We ran r2SCAN+rVV10 on SrTcBr6 [C2/m] and found that its volume per atom is 31.5 Å³ per atom.

We ran r2SCAN on Mg and V on each other's sites in brannerite-type magnesium metavanadate (charge: 0) (remark: ends as another defect, in which an exchanged atom lies far from the site that it was given) and found that its swap energy ΔE_swap for two nearby atoms is 2.34 eV.

We ran r2SCAN+rVV10 on a random alloy of Mo0.5W0.5S2 [#194] and found that its average tungsten–sulfur nearest-neighbour (NN) separation is 2.40 Å and its average molybdenum–sulfur nearest-neighbour (NN) separation is 2.41 Å.

When a Sn monovacancy (VSn) in S3SnSr [#62] (growth conditions most conducive to defect formation) is calculated with r2SCAN with HSE06 band edges, the formation energy at the VBM for charge state -3 is 6.82 eV and the formation energy at the VBM for charge state -4 is 8.35 eV.

When C incorporated on the O sublattice (CO) in palladium(II) selenite (PdSeO3) [#11] (defect on 2e at 0.29, 0.25, 0.94, at the chemical potentials of the phases the host would decompose to) is calculated with r2SCAN+rVV10 with HSE06 band edges (remark: further charges may be stable), the midgap formation energy is 5.31 eV.

We ran r2SCAN with HSE06 band edges on Be incorporated on the B sublattice (BeB) in BN3Sr3 [#123] (growth conditions most conducive to defect formation) and found that its midgap formation energy is 0.02 eV.

When GeSbTe [#52] is calculated with r2SCAN+rVV10, the monolayer electron affinity is 3.76 eV, the overall nucleus-to-nucleus thickness of the 2D sheet is 3.65 Å, the bulk layer spacing d is 6.31 Å and the closest interlayer contact distance is 3.83 Å.

When interstitial O in Ba3Nb2O2(PO4)4 [P-1] is calculated with DD-RSH-CAM, the (3+/2+) charge transition level above the VBM is 1.81 eV, the (3+/2+) charge transition level below the CBM is 5.40 eV, the (2+/+) charge transition level above the VBM is 1.86 eV, the (2+/+) charge transition level below the CBM is 5.35 eV, the (+/0) charge transition level above the VBM is 2.83 eV and the (+/0) charge transition level below the CBM is 4.38 eV.

We ran HSE06 on the 14H-carborundum(10-10) surface (Si2C2 (out of Si5C5) termination above Si4C4 (out of Si5C5) and Si4C4, from the bulk band edges) and found that its ionization potential is 6.24 eV. Experiment gives SiC (cubic, F-43m) an ionisation energy of 7 eV (photoemission threshold).

We ran r2SCAN+rVV10 with HSE06 band edges on the H interstitial (H_{i}) in Au2Se4SnSr [#23] (growth conditions most conducive to defect formation) and found that its formation energy at the VBM for charge state +1 is 1.06 eV and its formation energy at the VBM for charge state -1 is 1.79 eV.

When La incorporated on the Ca sublattice (LaCa) in Al2Ca3P4 [#15] (8f site at (0.12, 0.37, 0.97), most favorable growth conditions for the defect) is calculated with r2SCAN with HSE06 band edges (remark: further charges may be stable), the midgap formation energy is 0.37 eV.

When Mg on In's site in SrIn2Se4 [Fddd] (site 32h at 0.09 0.0 0.95) is calculated with r2SCAN+rVV10 with HSE06 band edges (remark: further charges may be stable), the free-to-bound emission linewidth at 300 K (electron capture in charge state 0) is 0.35 eV.

When an O monovacancy (VO) in Ba3GeO5 [#140] (Wyckoff position 4c at (0, 0, 0)) is calculated with r2SCAN with HSE06 band edges (remark: further charges may be stable; The perfect crystal gains by a distortion that a defect or a carrier set off in another calculation, so it is probably unstable at 0 K, and these numbers are for the undistorted form), the emission linewidth at 300 K for hole capture by the +1 charge state is 0.52 eV.

When F incorporated on the Te sublattice (FTe) in Mg3Se2Te [#9] is calculated with DD-RSH-CAM, the (+/0) charge transition level above the VBM is 3.11 eV, the (+/0) charge transition level below the CBM is 0.93 eV, the (0/−) charge transition level above the VBM is 3.15 eV and the (0/−) charge transition level below the CBM is 0.89 eV.

We ran r2SCAN on the BiCaO3(10-17) surface [#146] (CaO termination above O, from the bulk band edges) and found that its ionization potential is 5.59 eV.

We ran r2SCAN with HSE06 band edges on C on O's site in baddeleyite-type NbON [P21/c] (remark: further charges may be stable) and found that its no. of unpaired electrons for defect charge +4 is 0.00, its no. of unpaired electrons for defect charge +2 is 0.00, its no. of unpaired electrons for defect charge +1 is 1 and its no. of unpaired electrons for defect charge -2 is 0.00.

We ran r2SCAN on the MgO3Pd(10-14) surface [#161] (O termination above O and Pd) and found that its WF is 7.50 eV.

When interstitial O in Ba2Mg(BO3)2 [R-3m] is calculated with r2SCAN with HSE06 band edges (remark: further charges may be stable), the ZPL (e⁻ capture at q = -1) is 4.32 eV, the structural relaxation energy after a defect of charge -1 captures an electron is 1.34 eV, the ⟨ħω⟩ (e⁻ capture, initial q = -1) is 91 meV, the lower-bound Huang-Rhys factor for capture of an electron by the defect with charge -1 is 14.7, the configuration-coordinate crossing-point barrier for electron capture by the -1 charge state is 1.66 eV and the luminescence peak if a centre of charge -1 captures an electron radiatively is 2.98 eV.

When the (0001) surface of calcium-intercalated graphite (C6Ca) (6 C termination above Ca) is calculated with r2SCAN, the WF is 3.56 eV.

We ran r2SCAN on a neutral Si monovacancy (VSi) in Ag2Si2Sr [#139] (Si-rich conditions) and found that its formation energy without structural relaxation is 1.52 eV and its total moment difference (final − initial) is 0.0 μB.

We ran r2SCAN on the Ca15Sr(001) surface [#123] (SrCa termination above 2 Ca) and found that its WF is 2.65 eV.

We ran r2SCAN with HSE06 band edges on the Cr interstitial (Cr_{i}) in monoclinic zirconium oxide (remark: further charges may be stable) and found that its ZPL (e⁻ capture at q = +3) is 2.84 eV, its structural relaxation energy after a defect of charge +3 captures an electron is 1.35 eV, its ⟨ħω⟩ (e⁻ capture, initial q = +3) is 51 meV, its lower-bound Huang-Rhys factor for capture of an electron by the defect with charge +3 is 26.2, its configuration-coordinate crossing-point barrier for electron capture by the +3 charge state is 0.41 eV and its luminescence peak if a centre of charge +3 captures an electron radiatively is 1.49 eV.

When Cr incorporated on the Li sublattice (CrLi) in trigonal LN (growth conditions most conducive to defect formation) is calculated with r2SCAN with HSE06 band edges (remark: further charges may be stable), the formation energy at the VBM for charge state +5 is -12.41 eV, the formation energy at the VBM for charge state +4 is -11.10 eV, the formation energy at the VBM for charge state +3 is -9.64 eV and the formation energy at the VBM for charge state +2 is -7.75 eV.

When In vacancy in InAsS3 [Cmc21] (in the growth that favours it most) is calculated with r2SCAN+rVV10 with HSE06 band edges (remark: further charges may be stable), the formation energy at the VBM for charge state +2 is -0.06 eV, the formation energy at the VBM for charge state +1 is 0.44 eV, the formation energy at the VBM for charge state 0 is 1.44 eV, the formation energy at the VBM for charge state -1 is 1.77 eV and the formation energy at the VBM for charge state -3 is 2.28 eV.